DFT-HSE06 predicts that the Mn-Ga pair (Mn(Ga)–Ga(i)) in wurtzite gallium nitride (P63mc) (remark: Mn_Ga–Ga_i(+1) has rearranged away from the named sites) has a binding energy of the complex for Mn(Ga) (q = -1) + Ga(i) (q = +2) → (Mn(Ga)-Ga(i)) (q = +1) (> 0 is attractive) of 2.99 eV.